## aqueous-phase Ge–H bond breaking induced by OH⁻ in the GeH(SiH3)(OH)–H cluster representing SiGe, 3 extra explicit H2O, [etchant] = 1 M, associative pathway
DLPNO-CCSD(T)/CBS//B3LYP-D4 plus ωB97M-V/SMD solvation results
remark: this method missed its lab check; the change with temperature is unreliable; rough, as its top isn't a saddle; ωB97M-V's barriers for Ge and SiGe are far above those from measured etch rates
log10 k (Eyring, per bond, k in s⁻¹, 80 °C, 1 M etchant): -4.7

## the reaction Ru(cymene)(tmm)* → Ru(CH2C(CH)CH2)(cymene)* + H* on Ru(0001) precovered with 7.5 CO per nm², 1.59 nm² cell, cymene: p-cymene, tmm: trimethylenemethane
r²SCAN+rVV10//rev-vdW-DF2 results
remark: the same calculation in rev-vdW-DF2 missed its lab check on clean surfaces' barriers; a lower path may have been missed; any barrier to entering the layer is left out
transition-state level on the energy profile, with the gas-phase reactant as zero: -1.92 eV

## 4H-SiC (#186), defect pair of a F interstitial defect and substitutional vanadium on the Si site, 4H polytype, charge -2, spin 1, on the hexagonal site of Si, about Cs symmetry, nucleus: F with 2 Si at 1.86 Å and 1 V at 1.92 Å, part of the defect, 1.92 Å from the atom with the most spin
HSE06 results
spin-up minus spin-down electron count in the atom's Voronoi cell: 0.034 electrons
local p-channel spin population (PAW-sphere projection): 0.001 electrons

## Li substituting for Ti in amorphous Ru50Ti50, sample mean, one value per site
r2SCAN results
remark: this method missed its lab check; a learned potential made the glass; only 1 site gave a value; sites were chosen for an easy hop of the host's atom
difference in vacancy-mediated diffusion activation energy from Ti self-diffusion, taken as barrier difference less vacancy binding energy: -0.35 eV